crystal  space group  system  method  remark  result
ordered In₀.₅Al₀.₅P  P4̄m2, no. 115  Na_{Al} center  DD-RSH-CAM  a charge may not be stable  (4+/2+) charge transition level above the VBM 0.08 eV; (4+/2+) charge transition level below the CBM 2.30 eV; (2+/0) charge transition level above the VBM 0.30 eV; (2+/0) charge transition level below the CBM 2.08 eV
a-In–Ga–Zn–O with cation ratio In:Ga:Zn = 2:1:3  -  O atom (bonded to 2 In and 1 Ga at 1.89 to 2.19 Å), non-defective cell, melt-quench realization 6  HSE06 on r2SCAN geometries  such values missed their lab check; a learned potential made the glass  NQCC C_Q for ¹⁷O 5.70 MHz
dissociation of adsorbed CH₃CH₂I into adsorbed CH₃CHI and H on CO-precovered Ru(0001) (9.8 CO per nm²)  -  1.02 nm² surface supercell  r2SCAN+rVV10//rev-vdW-DF2  the same calculation in rev-vdW-DF2 missed its lab check on clean surfaces' barriers; the clean surface's value is doubtful; further bonds break past the saddle  ETS(covered) − ETS(clean), both relative to the gas phase 1.14 eV
freestanding (2̄01)-oriented film of θ-phase Al₂O₃ (C2/m, 6 cation layers thick)  -  Miller indices referred to a 11.8 × 2.9 × 5.6 Å cell, 2×1 surface cell, 2 H₂O adsorbed per 41 Å² cell on each surface  r2SCAN+rVV10  not checked against measurements; sensitive to the arrangement of H; the k-mesh can miss a band edge  electron affinity measured from the bulk EC to the mean of the two surface vacuum levels 2.48 eV